Calculated properties

When W3GeSi5 (Cm) (+2.4% biaxial strain in the (001) plane) is calculated with PBEsol, the longest center-to-vertex distance in the Si coordination polyhedron is 2.726 Å and the (001) out-of-plane strain is -1.128 %.
When Sn2SiGeO8 (Cmmm) is calculated with PBEsol, the longest center-to-vertex distance in the Si coordination polyhedron is 1.846 Å.
We ran PBE on GeSi5N8 (Pm) (+1.5% uniaxial strain along [010]) and found that its longest center-to-vertex distance in the Si coordination polyhedron is 1.779 Å and its average transverse strain is -0.273 %.
We ran r2SCAN on SnGeSi5C5 (Cm, #8) ((001) biaxial strain, ε = +2%) and found that its longest center-to-vertex distance in the Si coordination polyhedron is 1.946 Å and its (001) out-of-plane strain is -0.938 %.
We ran PBEsol on W2MoSi6 (C2/m) (-1.5% uniaxial strain along [100]) and found that its longest center-to-vertex distance in the Si coordination polyhedron is 2.630 Å and its average transverse strain is 0.272 %.
When Ni2Pt2GeSi3 (Pm, #6) ([010] axis strained uniaxially by +0.8%) is calculated with PBE, the longest center-to-vertex distance in the Si coordination polyhedron is 2.855 Å and the average transverse strain is -0.310 %.
When Ge2Si (C2/m) (+1% biaxial strain in the (010) plane) is calculated with PBEsol, the longest center-to-vertex distance in the Si coordination polyhedron is 2.430 Å and the (010) out-of-plane strain is -0.458 %.
When TiTaGeSi3 (C2, #5) ((100) biaxial strain, ε = -2.4%) is calculated with PBE, the longest center-to-vertex distance in the Si coordination polyhedron is 3.299 Å and the (100) out-of-plane strain is 1.084 %.